[DFT-PBE] Cs2InBiBrCl5 [I4mm], -0.75% uniaxial strain along [001]: mean transverse normal strain = 0.081 %
[RPBE] ZrTiSe4 [P-4m2], at 1 GPa (remark: doubtful: so small a gap may close between the k-points): calculated VBM–CBM gap = 0.0 eV
[MACE-MPA-0 (machine-learned potential)] ZrHgO₂Se [#123]: volume = 19 Å^3/atom
[DFT-PBE] RuFeTe2Se2 [P2/m], +0.5% biaxial strain in the (100) plane (remark: doubtful; without LO-TO splitting): top zone-centre optical mode = 284 1/cm
[DFT-PBE] In₃Mg [#123], started as P4/mmm: length of lattice vector a = 3.357 Å, c-axis lattice parameter = 9.107 Å, calculated density = 5.968 g/cm3, average nearest-neighbor distance = 3.231 Å, minimum pair distance r_min around In sites = 3.189 Å
[rev-vdW-DF2] Sn₃GeO₄ [#8], at 1.5 GPa: volume = 16 Å^3/atom
[DFT-PBEsol] niobium dioxide [#141]: length of lattice vector a = 3.995 Å, c-axis lattice parameter = 8.695 Å, calculated density = 5.978 g/cm3, average nearest-neighbor distance = 1.998 Å [measured: NbO2 (tetragonal, I41/a): density = 5.9 g/cm³ (theoretical density)]
[DFT-PBEsol] Cr₂ThSi₂ [#139], +3% biaxial strain in the (001) plane: magnetic moment per atom = 0.0 μ_B/atom